Task: estimate the PET-OMat-S (machine-learned potential) result for KPtS6I (P-31c).
Answer: bulk modulus 19 GPa

Task: estimate the GFN1-xTB (tight binding) result for In5ScN6 (P31m).
Answer: bulk modulus 80 GPa

Task: estimate the GGA-PBE result for YScInN3 (I4mm).
Answer: bulk modulus 162 GPa

Task: estimate the GGA-PBE result for ordered Ga0.75Al0.25Sb (P-4m2).
Answer: bulk modulus 45 GPa

Task: estimate the r2SCAN+rVV10 result for lutetium hexaboride (Pm-3m).
Answer: bulk modulus 182 GPa

Task: estimate the PET-OMAD-S (machine-learned potential) result for LaIn2N3 (P-3m1).
Answer: bulk modulus 149 GPa

Q: What does GGA-PBEsol give for Sc2InGaO6 (P-6m2)?
A: The bulk modulus is 178 GPa.

Task: estimate the MACE-MPA-0 (machine-learned potential) result for HfNbGe2O8 (I-4).
Answer: bulk modulus 203 GPa

Q: What does EAM (force field) give for Fe3Pt2Ni7 (Pmmm)?
A: The bulk modulus is 180 GPa.

Q: What does r²SCAN give for elemental sulfur (Pm-3m)?
A: The bulk modulus is 92 GPa.
In experiments on S (orthorhombic, Fddd), the bulk modulus is 7.7 GPa.

Q: What does PET-OMat-S (machine-learned potential) give for Mg2CoAg (P4/mmm)?
A: The bulk modulus is 75 GPa.

Q: What does rev-vdW-DF2 give for ZrSSe (P3m1)?
A: The bulk modulus is 35 GPa.